First-principles data

PBEsol ΔSCF on r2SCAN+rVV10 geometries gives a C atom (bonded to 3 H and Ga; one of 2 alike) of intact adsorbed GaMe3 on clean (001) face of HfO2 in the monoclinic phase (coverage = 0.95/nm2) (remark: its lab check passed, but had no case like this; the surface is metastable, as it has a lower form) a C 1s binding energy (referenced to the vacuum level of the adsorbate-free surface, calibrated to one measured line) of 289.13 eV.